When an In atom (with a share of the trapped electrons; neighbours O at 2.19 and 2.21 Å; nearest metal Zn at 3.09 Å; 3.0 Å from the defect) at interstitial H (charge -1; as a hydroxyl; nearest metals Ga at 2.6 Å, Zn at 2.6 Å, Ga at 2.7 Å, Zn at 2.7 Å and In at 3.0 Å) in a-InGaZnO4 obtained at a quenching rate of 270 K ps⁻¹ is calculated with r2SCAN (remark: a learned potential made the glass; it may ionize in a larger cell; metals trap two of the electrons, and in HSE06 such forms are almost never as stable as charge +1; includes a lasting rearrangement of the glass), the excess s-electron population in the atomic sphere over that of the same atom in the absence of the defect is 0.36. We ran r2SCAN+rVV10//rev-vdW-DF2 on BI3 on the (321) surface of molybdenum (remark: the same calculation in rev-vdW-DF2 missed its lab check; an adsorbate has partly split; some starts fell apart, so it may be short-lived) and found that its adsorption energy E_ads (negative = bound) is -2.68 eV and its E_form (ref. HI(g), BH3(g), H2(g)) is -4.36 eV. When C2H5* → CH3* + CH2* over the Si-terminated (011) facet of IrSi (b < a < c) is calculated with r2SCAN+rVV10//rev-vdW-DF2 (remark: not checked against measurements), the ΔE of reaction with adsorbates at infinite separation is -0.09 eV. When the Ru–In pair (neutral atoms, isolated) (lowest electronic state found, positive when In carries the partial positive charge) is calculated with scalar-relativistic r2SCAN, the dipole moment function μ(R) at R = 0.35 Å is -0.11 D, the dipole moment function μ(R) at R = 0.4 Å is -2.08 D, the dipole moment function μ(R) at R = 0.45 Å is -2.78 D, the dipole moment function μ(R) at R = 0.5 Å is -3.17 D, the dipole moment function μ(R) at R = 0.6 Å is -1.43 D and the dipole moment function μ(R) at R = 0.7 Å is -1.22 D. We ran ωB97M-V/SMD//B3LYP-D4 on HF2⁻ attack on a Si(OH)3-OSi(OH)3 cluster representing SiO2 with Si–O bond rupture in aqueous medium (extra explicit waters: 4, etchant: 1 M, mechanism: associative) (remark: this method missed its lab check) and found that its Gibbs free energy of activation ΔG‡ at 25 °C for the greatest climb from the reactants or any previously reached minimum is 42.8 kJ/mol, its log10(k_Eyring/s⁻¹) per bond at 25 °C with 1 mol/L etchant is 5.3 and its log k_2 (Eyring, per bond, k_2 in M⁻¹ s⁻¹, 25 °C, infinite dilution) is 6.8. When the transfer of an acetylacetonate ligand from Ru(acac)(CO)2* to the Ru(0001) surface, leaving Ru(CO)2* (acac: acetylacetonate) is calculated with optB88-vdW//rev-vdW-DF2 (remark: this method puts whole depositions too far uphill), the ΔE of reaction with adsorbates at infinite separation is 0.19 eV. When the reaction [C4H9S]* + MoO2Cl2 → Cl* + [C4H9S]MoO2Cl at a full inhibitor layer of butanethiol (bound by BuSH + OH* → C4H9S* + H2O; 2.7 per nm²), less one molecule per cell, on non-crystalline TiO2 with 4.1 surface OH groups per square nanometer (in-plane cell area 1.46 nm²) is calculated with HSE06-D3(BJ)//r2SCAN+rVV10 (remark: not checked against measurements; one patch of a glass that a learned potential made), the ΔE_rxn (separated reactants → separated products) is 0.06 eV. When the Fe(i) defect in Si (charge +1, spin 3/2, about C3v symmetry, nucleus: Si with 4 Si at 2.35 to 2.36 Å, 4.56 Å from the atom with the most spin, mean of 3 alike) is calculated with HSE06, the site spin magnetisation (Voronoi-cell integration) is 0.005 electrons, the net s-electron spin within the atom's projector augmented-wave sphere is 0.001 electrons and the site-projected net spin of p character (PAW sphere) is 0.003 electrons. We ran r2SCAN-D4/SMD//B3LYP-D4 on the aqueous oxidation of the Si-Si bond of Si(SiH3)2(OH)-SiH3 (a cluster model of silicon) by H2O2 (no further explicit waters, etchant at 1 mol/L, one-step oxidation) (remark: this method missed its lab check; a closed shell was kept, though an open one is lower) and found that its Gibbs energy of the transition state relative to the separated reactants (2 Si-O bonds form, Si-Si breaks, O-O breaks and H transfer, 25 °C) is 82.2 kJ/mol. When the reaction Mo((CH3)3CN)2(HN(CH3)2)N* → Mo((CH3)3CN)2N* + HN(CH3)2* on Mo/N-terminated β-Mo2N(001) is calculated with rev-vdW-DF2 (remark: this method puts whole depositions too far uphill; the program warned about an electronic state), the ΔE of reaction with adsorbates at infinite separation is -0.75 eV. When Rh at an Zr site in a-Zr41Si11N48 (site-averaged) is calculated with r2SCAN (remark: not checked against measurements; a learned potential made the glass), the formation energy of the substitutional atom, bulk Rh and Zr references is 2.80 eV. When L12 Cu3Au [Pm-3m] is calculated with RPBE, the cell length a is 3.822 Å. As measured, Cu3Au (Pm-3m) has a = 3.75 Å (L1_2). We ran ωB97M-V//ωB97X-D3(BJ) on the gas-phase dissociative electron attachment e⁻ + Si(OMe)3(StBu) → Si(OMe)2(StBu)⁻ + OCH3 (remark: not checked against measurements) and found that its thermodynamic threshold (T = 0 K) is 3.34 eV. We ran r2SCAN on the 12 Zn atoms in amorphous indium gallium zinc oxide with an atomic ratio of In:Ga:Zn = 2:3:1 (non-defective cell, melt-quench realization 1) (remark: not checked against measurements; a learned potential made the glass) and found that its initial-state Zn 1s XPS shift (std. dev. over atoms) is 0.37 eV, its min. Zn 1s ΔE_B (initial state, vs. mean) is -0.87 eV and its maximum initial-state Zn 1s binding-energy shift relative to the mean over these atoms is 0.59 eV. When the reaction MoCl5 → MoCl4* + Cl* at a full inhibitor layer of 1,2-ethanedithiol (bound by ethanedithiol → C2H4* + 2 S* + H2; 2.0 per nm²), less one molecule per cell, on bare W(110) surface (at a gas pressure of 10 Pa, in a 1.48 nm² simulation cell) is calculated with transition-state theory on rev-vdW-DF2//r2SCAN+rVV10 (remark: not checked against measurements; the inhibitors move aside, over an unknown barrier; with estimated vibrations), the log10(net TOF / s⁻¹) at 250 °C, without competing reactions is 4.1, the log10(net TOF / s⁻¹) at 400 °C, without competing reactions is 4.1 and the log10(net TOF / s⁻¹) at 550 °C, without competing reactions is 4.0. When the ligand transfer O* + SO2Cl2 → O-SO2Cl* + Cl*, which hands Cl to a top Sn atom (originally bonded to 5 O) on uncovered (110) surface of SnO2 in the rutile structure (1.29 nm² slab cell) is calculated with HSE06-D3(BJ)//r2SCAN+rVV10 (remark: not checked against measurements; a higher saddle may lie on the way; sensitive to the slab's thickness; the barrier may be largely the molecule's release from another site), the E_a from the adsorbed state is 1.38 eV, the E_TS relative to the separated reactants is 0.11 eV, the reverse reaction barrier is 2.78 eV and the overall energy barrier (largest energy rise from any state to any later state) is 1.38 eV. We ran LC-ωPBE-D3(BJ)/SMD//B3LYP-D4 on Ge–Si oxidation by HO2⁻(aq) in SiGe modeled as the GeH2(SiH3)-SiH3 cluster (1 further explicit water, etchant at 1 mol/L, an alternative to the lowest path found, multistep oxidation) (remark: this method missed its lab check; rough, as a constrained structure stands in for a saddle; with so few waters the separated reactants lie too high, so the etchant seems too reactive; ωB97M-V's barriers for Ge and SiGe are far above those from measured etch rates) and found that its Gibbs free energy of activation ΔG‡ at 25 °C for the greatest climb from the reactants or any previously reached minimum is 74.5 kJ/mol. We ran r2SCAN on the 10 non-hydroxyl O atoms (those within 4 Å of the defect) at interstitial H (charge -1; as a hydroxyl; nearest metals Ga at 2.3 Å, Ga at 2.5 Å, Ga at 2.6 Å, Zn at 3.1 Å and Zn at 3.1 Å) in amorphous gallium zinc oxide with an atomic Ga:Zn ratio of 1:2 (remark: not checked against measurements; a learned potential made the glass; metals trap two of the electrons, and in HSE06 such forms are almost never as stable as charge +1; without the cell's charged background, about 0.2 eV higher per unit of positive charge) and found that its average initial-state O 1s BE shift vs. the same atoms in the defect-free cell is -0.27 eV. When the reaction Si-N + NH3 → Si-NH2 + H-N of one molecule with one Si-N bond in amorphous Hf2Si2O5N2 (at one 1.78 Å bond picked for a low transition state and for a low product, with the attacked Si bonded to 3 O and 1 N, and the leaving N to 3 Si at angles of 116° and 120° to the bond) is calculated with PBE0-D3(BJ) on r2SCAN+rVV10 geometries (remark: the same calculation in r2SCAN+rVV10 missed its lab check on reaction energies; a learned potential made the glass; other bonds change too; the search is unsure in glasses with a metal), the Δ_rE relative to the infinitely separated molecule and glass, negative if exoergic is -1.54 eV. We ran scalar-relativistic r2SCAN on the Zr–Pt pair (neutral atoms, isolated) (most stable electronic state found) and found that its HOMO energy at 0.35 Å is -5.01 eV, its HOMO energy at 0.4 Å is -2.66 eV, its HOMO energy at 0.45 Å is -3.06 eV, its HOMO energy at 0.5 Å is -3.28 eV, its HOMO energy at 0.6 Å is -2.58 eV and its HOMO energy at 0.7 Å is -3.56 eV. We ran r2SCAN on polar orthorhombic (Pca21) HfO2 with Y on 6.25% of the cation sites and Ta on 6.25% of the cation sites (stress-free, one quasi-random Hf28Y2Ta2O64 cell, uniform polarization reversal with the polar and spacer layers swapping roles) (remark: not checked against measurements; another path to the same state is lower) and found that its ΔE_sw (switching barrier) is 54.0 meV per formula unit. We ran r2SCAN on substitutional F on the O site in amorphous In-Zn-O (In:Zn = 5:1) (charge -1, as a fluoride ion, with two electrons trapped near it, with F bonded to In at 2.35 Å, Zn at 2.39 Å, In at 2.49 Å, In at 2.52 Å) (remark: a learned potential made the glass; the ion has left its site, so it's more like an interstitial near a neutral vacancy; in a larger cell the conduction band may take its electrons) and found that its highest harmonic vibrational frequency of the defect atoms (host fixed) is 264 cm-1 and its Bader effective charge of that F is -0.84 e. When polar orthorhombic (Pca21) ZrO2 with Sr on 3.12% of the cation sites and Ta on 6.25% of the cation sites (stress-free, one quasi-random Zr29Ta2SrO64 cell) is calculated with PBEsol, the ε_r^S (static, mean) is 27.0, the static k value along the long a-axis at fixed strain is 23.3, the b-axis static k value at fixed strain is 30.0 and the static dielectric constant along the polar c axis at fixed strain is 27.6. When a coherent epitaxial Ag film on Pt(111) (film thickness 1 ML) is calculated with r2SCAN+rVV10 (remark: the slab's magnetism may be an artefact), the work function Φ is 4.83 eV, the d_min(first layer–Pt_sub) is 2.85 Å, the net atomic charge from Bader analysis, per first-layer atom is 0.09 e, the magnitude of the Hirshfeld spin population N↑ − N↓ per atom in the top layer is 0.00 μB and the d-band center (ε_d) of the topmost layer relative to E_F is -4.18 eV.